First-principles data

ZnEt2 adsorbed on bare AlN(10-10), coverage 0.59 × 10¹⁴ cm⁻², molecular state by ωB97M-V//r2SCAN+rVV10 (remark: not checked against measurements; at best metastable, as a reacted form is lower in r2SCAN+rVV10) => adsorption energy (negative if bound) -2.37 eV
In-Zn-O in the amorphous phase (In:Zn at. ratio 1:3), 18 In atoms, quenched structure 4, no defects by r2SCAN meta-GGA (remark: not checked against measurements; a learned potential made the glass) => mean initial-state In 1s binding-energy shift (of the 9 bonded to 5 O, relative to the mean of all) 0.02 eV, mean initial-state In 1s binding-energy shift (of the 9 bonded to 6 O, relative to the mean of all) -0.02 eV
amorphous In-Ga-Zn oxide (In:Ga:Zn = 2:2:1) by HSE06 hybrid DFT (remark: a learned potential made the glass; not checked against measurements) => mean electron effective mass 0.262 m_e
gas-phase dissociative ionization e⁻ + InHEt2 → InHEt⁺ + C2H5 + 2 e⁻ by ωB97M-V//ωB97X-D3(BJ) (remark: not checked against measurements) => thermochemical threshold energy at 0 K 8.60 eV
SiO$_{2}$ glass with six Si atoms per OH group (represented by Si$_{36}$O$_{75}$H$_{6}$), reaction Si-O + H2 → Si-H + H-O of one molecule with one Si-O bond, at a typical Si–O–Si linkage of 131°, breaking bond 1.62 Å, target Si bonded to 4 O, leaving O to 2 Si by r2SCAN+rVV10 (remark: not checked against measurements; the glass is a bond-switching model) => energy of the molecule beside the bond before it reacts (relative to the free gas and the empty glass) 0.44 eV
indium gallium zinc oxide (R3m), lanthanum-for-gallium substitution by r2SCAN with HSE06 band edges + a polaron self-interaction correction => zero phonon line (electron capture at charge +1) 2.59 eV, relaxation energy (electron capture at charge +1) 1.31 eV, mean phonon energy (electron capture at charge +1) 36 meV, lower bound on the Huang Rhys factor (electron capture at charge +1) 36.2, classical barrier to nonradiative capture (electron capture at charge +1) 0.31 eV, emission width at 300 K (electron capture at charge +1) 0.66 eV
the aqueous cleavage of the In-O bond of InF2(H2O)-OIn(OH)2(H2O) (a cluster model of In2O3) by F⁻, 3 further explicit waters, etchant at 1 mol/L, a path on which the metal first binds the new group by B3LYP-D4/C-PCM (remark: this method missed its lab check; the metal has fewer neighbors than in many solids, so may react far more easily than its film; the metal may hold too few waters; ωB97M-V's barriers on metals are below measured ones; forms with a further bridge, which can be much lower, were left out) => Gibbs energy rise at 25 °C (between the two points that set ωB97M-V's barrier) 50.5 kJ/mol
PtIn2 (Fm-3m), r2SCAN structure by LAK + Boltzmann transport with a constant relaxation time (remark: the same calculation in r2SCAN missed its lab check on Hall coefficients for a constant mean free path) => ordinary weak-field Hall coefficient at 295 K (negative if electron-like) 1.37 ×10⁻¹⁰ m³/C